## LaRhSn3 (space group I4mm)
PET-OMat-S (machine-learned potential) results
bulk modulus: 74 GPa

## CaMn₂S₃ (space group P-3m1, #164)
DFT (r2SCAN) results
largest spin moment on one atom: 4.485 μB

## CdMnSeTe (space group Cm, #8)
DFT (r2SCAN) results
largest spin moment on one atom: 4.166 μB

## K₃O₄Sb (space group I-43m, #217)
DFT (PBEsol) results
volume: 18.5 Å³/atom

## B₈CuMn (space group C2/m, #12), 6 GPa
DFT (PBEsol) results
calculated band gap: 0.00 eV

## CuO₆ScSn₂ (space group Amm2, #38)
SevenNet-0 (machine-learned potential) results
lowest optical phonon at the zone centre (negative if imaginary): -114.6 cm⁻¹

## Ge₃Si₃Ta₁₀ (space group Fmm2, #42), -1% uniaxial deformation along [100]
DFT (r2SCAN) results
lattice constant a: 9.210 Å
lattice constant b: 12.02 Å
lattice constant c: 9.323 Å
density: 13.59 g/cm³
mean distance to the nearest neighbour: 2.591 Å
shortest distance from Ta to its first shell of neighbours: 2.534 Å

## Si5GeN8 (space group Pm), +1% biaxial strain in the (001) plane
DFT (PBE) results
lattice constant a: 7.794 Å
lattice constant b: 2.985 Å
lattice constant c: 7.719 Å
density: 3.479 g/cm³
mean distance to the nearest neighbour: 1.754 Å
shortest distance from Si to its first shell of neighbours: 1.725 Å